First-principles data

At the r2SCAN meta-GGA level, Va_Sc^0 in ScVF6 in Fm-3m (32 atoms per supercell, pure elements as reference) (remark: doubtful: the run may have ended in a false, metastable or unconverged electronic or spin state) shows a ΔEf of 9.04 eV.
According to MS-B86bl, a neutral Se vacancy (site 1 of 3) in TiPtSe3Te in P3m1 (24-atom cell) (remark: doubtful: the average over energy may be far from the value at the Fermi level itself, and can even change the other way) has a DOS within ~0.4 eV of EF of 0.480 states/eV per atom.
At the r2SCAN+D3(BJ) level, Sn substituting for Ga in SrZn3Ga in I4mm (1 in 5) shows a ΔE_sub of -0.16 eV.
According to rMS-RPBEl, the (10-10) surface plane of YZrP2 in R-3m (6.6 Å thick layer) has a work function Φ of 3.57 eV.
At the HSE06 hybrid DFT level, the (010) surface plane of Mg3Se2Te in Cc (19.4 Å thick layer) shows a theoretical minimum direct band gap of 3.317 eV.
At the PBEsol+DMFT level, C_P (9-fold site) in MgCo6P4 in P-6m2 (1 of 12 replaced) shows a largest long-lived d-shell local moment in the paramagnetic state of 0.156 Bohr magnetons and a largest instantaneous d-shell magnetic moment of 1.386 Bohr magnetons.
According to HSE06 hybrid DFT, Mo_Ga in chalcopyrite AgGaS2 (1 of 10 replaced) has a theoretical max. energy gap near EF of 1.109 eV, a theoretical energy gap between occupied and unoccupied states of 1.109 eV, a net spin magnetisation per cell of 1 Bohr magnetons and a maximum site-projected spin moment of 0.670 Bohr magnetons. Experimentally, undoped AgGaS2 (I-42d) has a band gap of 2.7 eV (300 K, thermal gap).
According to HSE06 hybrid DFT, SrCa2Mg3O6 in C2/m has a volume per atom of 12.3 Å³/atom.
According to LAK, a neutral Nb vacancy (site 1 of 2) in TaNb2MoS8 in Pmm2 (24-atom cell) has a DOS within ~0.4 eV of EF of 0.464 states/eV per atom.
At the r2SCAN meta-GGA level, Sc2IrNiPt2 in C2/m shows a formation energy per atom of -0.91 eV per atom.
At the DFT (PBEsol) level, Au12In3Sb in Fmm2 shows a ρ of 16.17 g/cm3, an average nearest-neighbor distance ⟨dNN⟩ of 2.883 angstrom, an average bond length from In to its 12 closest atoms of 2.944 angstrom and an average bond length from Sb to its 12 closest atoms of 2.983 angstrom.
According to r2SCAN meta-GGA, the (110) surface plane of Mg5AgSn4 in P4/mmm (9.4 Å thick layer) has an average nearest-neighbor distance ⟨dNN⟩ of 3.005 angstrom, a separation of the film's two opposite outermost atomic planes of 7.219 angstrom and a closest atom–atom distance of 2.749 angstrom.
At the HSE06+D3(BJ) level, TiHfTaSe6 in Cm shows a theoretical VBM–CBM gap of 0.00 eV.
At the HSE06 hybrid DFT level, the (10-11) surface plane of Pt2CuIn4 in R-3m (7.4 Å thick layer) shows a DOS within ~0.2 eV of EF of 0.349 states/eV per atom.
At the r2SCAN+rVV10 level, H_Li in ferroelectric LiNbO3 (1 of 14 replaced) shows a theoretical max. energy gap near EF of 3.869 eV and a theoretical energy gap between occupied and unoccupied states of 3.869 eV. Experiment gives undoped LiNbO3 (R3c) an optical gap of 3.8 eV (single crystal, approximate, absorption edge at 330 nm).
At the PBEsol+DMFT level, a neutral Mg vacancy (next to 10 Mg and 2 Mn) in Mg14MnGa in P-6m2 (48-atom cell) shows a largest long-lived d-shell local moment in the paramagnetic state of 3.468 Bohr magnetons and a largest instantaneous d-shell magnetic moment of 3.566 Bohr magnetons.